{"formula": "B2FeO4", "sg": "P-1, triclinic", "case": "temperature: 300 K", "xc": "r2SCAN+U", "median speed (heat carriers along the worst direction) [km/s]": 2.6, "median lifetime (heat carriers along the worst direction) [ps]": 8.0}
{"formula": "NiGa2S4 (nickel gallium sulfide)", "sg": "P-3m1, trigonal", "case": "temperature: 300 K", "xc": "r2SCAN+rVV10", "median speed (heat carriers along the worst direction) [km/s]": 2.3, "median lifetime (heat carriers along the worst direction) [ps]": 180}
{"formula": "PbSnTe2 (lead tin telluride)", "sg": "R3m, rhombohedral", "xc": "r2SCAN+rVV10", "thermal pressure at 300 K (a) [MPa/K]": 1.3, "thermal pressure at 300 K (b) [MPa/K]": 1.3, "thermal pressure at 300 K (c) [MPa/K]": 0.65}
{"formula": "B2BaSe6", "sg": "Cmce, orthorhombic", "case": "electrons in the conduction band", "xc": "r2SCAN with spin–orbit coupling", "Seebeck coefficient at 600 K (doping 1e+18 per cm³) [μV/K]": -701, "Seebeck coefficient at 600 K (doping 1e+19 per cm³) [μV/K]": -503, "Seebeck coefficient at 600 K (doping 1e+20 per cm³) [μV/K]": -306, "Seebeck coefficient at 600 K (doping 1e+21 per cm³) [μV/K]": -124}